First-principles data

Compound, Space group, System, Functional, Remark, μ_Cu in the PAW sphere at defect charge state q = +2 [μB], μ_Cu in the PAW sphere at defect charge state q = -2 [μB], μ_Cu in the PAW sphere at defect charge state q = -3 [μB]
ferroelectric LiNbO3, R3c, Cu on Nb's site, r2SCAN, the spin is unsure, 0.92, 0.97, 0.68